First-principles data

Compound	Space group	Functional	Average DOS within approximately ±0.4 eV of the Fermi level [states/eV per atom]
BaGe	Cmcm	DFT-LDA	0.433